Crystal	Case	Theory	Remark	Result
tetragonal Hf0.5Zr0.5O2 (P42/nmc) with cation sites 3.12% occupied by Si and O sites 1.56% vacant, uncompensated	fully relaxed, single Zr16Hf15SiO63 SQS	r2SCAN+rVV10	not checked against measurements	computed band gap (counting any defect levels) 1.55 eV
isolated Sb⁰–Os⁰ atom pair	lowest state found, referenced to the free atoms	scalar-relativistic Hartree-Fock	not checked against measurements; lacks spin-orbit coupling, which matters here	pair potential V(r) at r = 1.1 Å 202.4 eV; pair potential V(r) at r = 1.2 Å 133.5 eV; pair potential V(r) at r = 1.3 Å 89.12 eV; pair potential V(r) at r = 1.4 Å 59.47 eV; pair potential V(r) at r = 1.5 Å 40.05 eV; pair potential V(r) at r = 1.6 Å 26.14 eV
gas-phase dissociation Te(iPr)2 → Te(iPr) + iPr	-	r2SCAN-D4//ωB97X-D3(BJ)	not checked against measurements; a structure keeps a stray imaginary mode	bond cleavage energy at 0 K 1.82 eV
clean Si0.5Ge0.5(100)-p(2×2) with buckled dimers	reaction SiH2Cl2 → SiH2Cl* + Cl*, in-plane cell area 1.22 nm², pressure of the gas 10 Pa	transition-state theory on optB88-vdW//r2SCAN+rVV10	r2SCAN+rVV10 missed its lab check on sticking probabilities; a lower path may exist; a lower, reacted state exists; one random arrangement of the alloy	k_B T² d ln k/dT for the reaction from the adsorbed state at 250 °C 0.24 eV; log10 of the surface reaction rate constant relative to the adsorbed state, k in s⁻¹, T = 250 °C 9.2; decadic logarithm of the reverse reaction rate constant, k in s⁻¹, at 250 °C -2.2; log10 of the forward rate per site in s⁻¹ at 250 °C, ignoring the reverse reaction 1.8